Calculated properties

At the OFR2 level, Mg3Ti5BiO15 in P1, No. 1 (pair in the middle configuration) (remark: doubtful: it includes the strain energy of another functional's geometry) shows a pair interaction energy (negative = attractive) of -0.199 eV.

At the r²SCAN level, AuCu5(010) in Cmmm, No. 65 (d_slab = 11.0 Å) shows an average nearest-neighbor distance of 2.572 Å, a slab thickness between the outermost nuclei of 9.219 Å and a minimum distance between any two atoms of 2.512 Å.

At the PBEsol level, ErAgTe2 in P-42_1m, No. 113 shows a cell volume per atom of 28.2 Å3/atom.

At the PET-OMat-S (machine-learned potential) level, MnAl3 in P4_2/mnm, No. 136 shows an elastic tensor component C44 of 89.61 GPa, a Poisson's ratio (Voigt–Reuss–Hill average) of 0.239, a polycrystalline longitudinal sound velocity of 7.179 km s⁻¹, an isotropic aggregate V_S of 4.202 km s⁻¹ and a Debye temperature derived from elastic moduli of 548.5 K.

According to MS1, Hf replacing Ti in TiRuSi in Pnma, No. 62 (1/8 substitution) (remark: doubtful: it includes the strain energy of another functional's geometry) has an energy of substitution of -0.10 eV.

At the HSE06 level, SnFBr in P2_1/m, No. 11 shows a calculated widest band gap in the vicinity of the Fermi level of 3.337 eV and a calculated highest occupied to lowest unoccupied eigenvalue gap of 3.337 eV.

At the PBEsol level, a neutral Si monovacancy in Mg2IrSi2 in P4/mbm, No. 127 (40-atom host supercell, chemical potentials taken from the elemental phases) shows a formation energy of 2.66 eV.

At the PBEsol level, Au3Sb2 in P-3m1, No. 164 shows a ΔE_f of 0.03 eV/atom.